| compound | symmetry | case | method | remark | result |
|---|---|---|---|---|---|
| the reaction CH3NH* → CH3* + NH* on Ru(10-15) | - | - | optB88-vdW//rev-vdW-DF2 | not checked against measurements | reaction energy with each species adsorbed separately -0.35 eV |
| gaseous Mo(HCOO)(OH)Cl2 | - | - | ωB97X-D3(BJ) | - | permanent dipole moment 4.22 D |
| hexagonal CdS | P6_3mc, hexagonal | glide on (0001) with slip vector 1/3[1-100], glide set, 3% compressive strain normal to the slip plane, including the work done against the constant normal stress | r²SCAN | - | slip vector magnitude 2.404 Å |
| aqueous [FeCl2(OH)(H2O)]⁻ ion | - | tetrahedral, quintet | ωB97M-V/SMD//B3LYP-D4 with 12 explicit outer waters | - | total intrinsic atomic orbital (IAO) charge on the outer waters -0.18 e |
| reaction CoCp(CO)2* + H* → Co(CO)2* + CpH* on Co/Si-terminated CoSi2(110) | - | - | optB88-vdW//rev-vdW-DF2 | the same calculation in rev-vdW-DF2 missed its lab check; the saddle is only one stage's, and another may be higher; DFT didn't follow the whole path | E_act vs. separately adsorbed reactants 0.76 eV |
| cubic BN | - | Si-for-N substitution, defect conc. 1E20/cm3, q = +2, 3 unpaired e⁻, excl. free-carrier scattering | HSE06 (partly with r²SCAN force constants) + T-matrix and Boltzmann transport | the same calculation in r2SCAN missed its lab check on dopants that give free carriers; the defect's scattering is probably a little low; leaves out scattering by the defect's spin or reorientation; from a small supercell, whose images affect the defect strongly | mean phonon-defect scattering rate τ⁻¹ at a frequency of 3 THz 0.14 ns⁻¹; mean phonon-defect scattering rate τ⁻¹ at a frequency of 4 THz 0.48 ns⁻¹; mean phonon-defect scattering rate τ⁻¹ at a frequency of 6 THz 3.3 ns⁻¹; mean phonon-defect scattering rate τ⁻¹ at a frequency of 8 THz 32 ns⁻¹; mean phonon-defect scattering rate τ⁻¹ at a frequency of 12 THz 100 ns⁻¹; mean phonon-defect scattering rate τ⁻¹ at a frequency of 16 THz 150 ns⁻¹ |
| DB_In (back bonds to 2 P + 1 O) near the HfO2/InP interface on the In-terminated (001) face of InP | - | 0.9 Å into the InP from interface 2, the lower cation-terminated (001) face of InP against HfO2, total charge +1, reaction: In-H + H in a bond of the channel → bare In + H2 | r²SCAN | one path at one site in one model; the bonds that change differ from those named; the products have a lower arrangement; not checked against measurements | activation energy for the reverse reaction, Ea,r 1.16 eV |
| Ge-doped antipolar orthorhombic Pbca Hf0.5Zr0.5O2 with 3.12% of the cation sites occupied by Ge | - | fully relaxed, single Zr16Hf15GeO64 SQS | HSE06 on r²SCAN+rVV10 geometries | not checked against measurements | highest occupied level relative to that of the polar Pca2_1 phase, aligned at the anions 0.04 eV; ΔEC relative to the polar Pca21 phase (aligned at the anions) -0.36 eV |
| cubic RhAl | Pm-3m, cubic | B at a vacancy trap on the Al sublattice, B neighbouring 4 Rh and 1 Al, vacancy creation included, B from B2H6 precursor giving off H2, Al removed to its elemental phase | PBEsol on rescaled r²SCAN geometries | not checked against measurements | heat of solution without zero-point correction 3.06 eV; ΔE_sol (with r2SCAN ZPE correction) 2.70 eV |
| H-covered (0001) surface of 4H-SiC | - | reaction CH4(g) + H* → CH3* + H2(g) (exchange with a surface group; the two bonds swap partners) at a surface Si atom, surface supercell of 0.98 nm² | r²SCAN+rVV10 | - | R(C-Si) in the transition-state geometry, new bond 2.25 Å; transition-state interatomic distance of the H–H bond made in the reaction 1.18 Å; R(C-H) in the transition-state geometry, bond broken 1.25 Å; R(Si-H) in the transition-state geometry, bond broken 1.94 Å; lower bound on the imaginary frequency of the transition state 809 1/cm |
| gas-phase Si(CF3)Cl fragmenting into Si(CF3) and atomic chlorine | - | - | B2GP-PLYP-D3(BJ)//ωB97X-D3(BJ) | not checked against measurements | ΔE_diss(0 K) 4.42 eV |
| rutile TiO2 with 1 Al for Ti and 1 Ta for Ti in 8 formula units | - | lowest arrangement found, (001) film at 0% biaxial strain, space group Cm | HSE06 on r²SCAN+rVV10 geometries | not checked against measurements | theoretical band gap 3.56 eV |
| solid Ti(C7H10FSi)Cl3 (C7H10FSi has SMILES C[Si](C)(F)[c-]1cccc1) | - | molecular crystal, space group P-1, 4 formula units per primitive cell | PBE0-D4//rev-vdW-DF2 | the same calculation in rev-vdW-DF2 missed its lab check on differences between like compounds | static energy of sublimation ΔE_sub, phonons and molecular vibrations excluded 98.6 kJ mol⁻¹; molar enthalpy of sublimation at T = 298 K, taken as the electronic sublimation energy minus 2RT 93.6 kJ mol⁻¹; dispersion component (D4) of the static energy of sublimation 94.2 kJ mol⁻¹ |
| amorphous In-Ga-Zn oxide (In:Ga:Zn = 1:4:1) | - | O vacancy (charge +1; the missing O was bonded to 1 In, 2 Ga and 1 Zn; nearest metals In at 2.1 Å, Ga at 2.4 Å, Zn at 2.6 Å, Ga at 2.8 Å and Zn at 3.2 Å) | HSE06 | not checked against measurements; a learned potential made the glass | energy measured from the midpoint of the two neighbouring charge states' energies (never thermodynamically stable if positive) 0.33 eV |
| a-Ta2O5 with an OH site density of 4.7 sites/nm² | - | reaction Mo(C6H6)2 → Mo(C6H6)* + C6H6, cell footprint 1.27 nm², gas pressure set to 10 Pa | transition-state theory on r²SCAN+rVV10 | this method missed its lab check on sticking probabilities; a lower path may exist; a structure isn't fully relaxed; one patch of a glass that a learned potential made; the adsorbed product is no minimum; the products lie above the transition state; the slab has a lower form; with estimated vibrations | log10(r_net / s⁻¹) per site at 150 °C, competing reactions neglected -17.4; log10(r_net / s⁻¹) per site at 250 °C, competing reactions neglected -13.3; log10(r_net / s⁻¹) per site at 350 °C, competing reactions neglected -10.6; log10(r_net / s⁻¹) per site at 450 °C, competing reactions neglected -8.8 |
| reaction Ru(tmm)(CO)3(g) + 1/2 Si2H6(g) → RuSi(s) + 2 C2H4(g) + 3 CO(g) + 1/2 H2(g) | - | tmm: trimethylenemethane | optB88-vdW//rev-vdW-DF2 | this method missed its lab check, putting depositions too far uphill | ZPE-uncorrected reaction energy (electronic energies only) 1.37 eV; reaction Gibbs energy at 200 °C with all gaseous species at partial pressures of 1 bar -1.51 eV; reaction Gibbs energy at 300 °C with all gaseous species at partial pressures of 1 bar -2.08 eV; reaction Gibbs energy at 400 °C with all gaseous species at partial pressures of 1 bar -2.64 eV |
| a-InGaZnO4 | - | O atom (bonded to 1 In, 1 Ga and 2 Zn; 2.68 Å from the defect) at interstitial H (charge -1; as H on metal; nearest metals Zn at 1.7 Å, In at 1.8 Å, Ga at 2.9 Å, Zn at 3.0 Å and In at 3.2 Å) | r²SCAN | not checked against measurements; a learned potential made the glass; usually not the lowest form at this charge; includes a lasting rearrangement of the glass; without the cell's charged background, about 0.2 eV higher per unit of positive charge; with the core hole its sign may differ | O 1s XPS binding energy shift (initial-state approximation) referenced to the mean of all O sites in the defect-free film 0.26 eV; ΔEB(O 1s, initial state) with respect to the same site in the defect-free cell -0.11 eV |
| wurtzite GaN | - | P-for-N substitution paired with a H interstitial defect, charge 0, spin 1/2, about Cs symmetry, nucleus: Ga with 3 N at 1.92 to 1.94 Å, 1 H at 2.09 Å and 1 P at 2.24 Å, 2.09 Å from the atom with the most spin | PBEsol on HSE06 geometries | this charge is never the stable one; the isotropic part lacks core polarization | isotropic hyperfine parameter a(⁶⁹Ga) 137 MHz; ⁶⁹Ga anisotropic hyperfine parameter b (A∥ = a + 2b) 10.2 MHz |
| amorphous mixed oxide of indium, gallium and zinc in the atomic proportions 2:3:1 | - | Ga atom (bonded to 4 O; 3.59 Å from the defect) at interstitial H (charge -1; as H on metal; nearest metals Ga at 1.6 Å, In at 2.2 Å, Ga at 3.0 Å, Zn at 3.0 Å and Ga at 3.3 Å) | r²SCAN | not checked against measurements; a learned potential made the glass; usually not the lowest form at this charge; includes a lasting rearrangement of the glass; without the cell's charged background, about 0.2 eV higher per unit of positive charge; with the core hole its sign may differ | Ga 1s XPS binding energy shift (initial-state approximation) referenced to the mean of all Ga sites in the defect-free film 0.13 eV; ΔEB(Ga 1s, initial state) with respect to the same site in the defect-free cell -0.01 eV |
| monoclinic ZrO2 | P2_1/c, monoclinic | O self-interstitial paired with an O self-interstitial, charge -2, atom: O with 1 O at 1.44 Å and 4 Zr at 2.09 to 2.74 Å, part of the defect | r²SCAN ΔSCF | such values missed their lab check | O 1s core-level shift with respect to the site-averaged pristine bulk value 1.25 eV; O 1s BE shift due to initial-state effects, relative to the pristine bulk value averaged over O sites 1.19 eV; final-state term of the O 1s CLS (referenced to the mean of all O sites in the defect-free bulk) 0.06 eV |
| gas-phase dissociation Mo(OMe) → Mo + OCH3 | - | - | r²SCAN-D4//ωB97X-D3(BJ) | not checked against measurements | ΔE_diss(0 K) 2.92 eV |
| a-SiO2 with an OH site density of 4.1 sites/nm² | - | reaction O-[C5H13O2Si]* + Ru(EtCp)2 → O-Ru(EtCp)* + [C5H13O2Si]EtCp (Ru(EtCp)2 = bis(ethylcyclopentadienyl)ruthenium) at a full inhibitor layer of trimethoxy(propyl)silane (bound by Si(nPr)(OMe)3 + H* → SiC5H13O2* + CH4O; 2.8 per nm²), cell footprint 1.45 nm², gas pressure set to 10 Pa | transition-state theory on ωB97M-V//r²SCAN+rVV10 | not checked against measurements; from a constrained structure, not a true saddle; one patch of a glass that a learned potential made; the final products' energy is unknown; the slab has a lower form; with estimated vibrations | log10(r_net / s⁻¹) per site at 150 °C, competing reactions neglected -64.0; log10(r_net / s⁻¹) per site at 250 °C, competing reactions neglected -52.4; log10(r_net / s⁻¹) per site at 350 °C, competing reactions neglected -44.5 |
| cyclo[CH2CH2CH2CH2CH2] adsorbed on Si-terminated IrSi(011) (axes b < a < c) | - | - | optB88-vdW//rev-vdW-DF2 | the same calculation in rev-vdW-DF2 missed its lab check on binding energies | adsorption free energy in the harmonic approximation at 200 °C and 10 Pa 0.58 eV; adsorption free energy in the harmonic approximation at 300 °C and 10 Pa 0.81 eV; adsorption free energy in the harmonic approximation at 400 °C and 10 Pa 1.05 eV |
| a-Ga2O3 | - | O atom (bonded to 3 Ga at 1.84 to 1.90 Å), quenched structure 4, no defects | HSE06 on r²SCAN geometries | such values missed their lab check; a learned potential made the glass | NQCC C_Q for ¹⁷O 6.31 MHz |